{"formula": "ScZr2SnC", "sg": "P4/mmm", "xc": "r2SCAN", "unscreened free-carrier plasma energy ħω_p [eV]": 3.58, "lowest principal unscreened plasma frequency [eV]": 3.47, "lowest plasmon energy ħω_pl [eV]": 16.72, "solar absorptivity of the opaque material [%]": 51, "T_lum (film thickness 10 nm) [%]": 29, "hyperbolic bandwidth [eV]": 0.00}